First-principles data

formula, system, theory, remark, net s spin on the atom (in its PAW sphere) [electrons], net p spin on the atom (in its PAW sphere) [electrons], net d spin on the atom (in its PAW sphere) [electrons]
am-InGaZnO4, "Zn atom (neighbours O at 1.91, 1.97, 2.07 and 2.11 Å; nearest metal Ga at 2.85 Å; 5.99 Å from the defect) at an O vacancy (charge +1; the missing O was bonded to 2 Ga and 1 Zn; nearest metals Ga at 1.1 Å, Zn at 2.1 Å, Ga at 2.8 Å, Ga at 3.0 Å and Ga at 3.2 Å)", LAK on r2SCAN geometries, a learned potential made the glass; this form is never the stable one in HSE06, -0.003, 0.001, 0.013